Simulation summary

Q: What does GGA-PBEsol give for the (001) surface of orthorhombic PtSi (Pnma) (11.8 Å film)?
A: The density of states within about 0.2 eV of the Fermi energy is 0.289 states/eV per atom.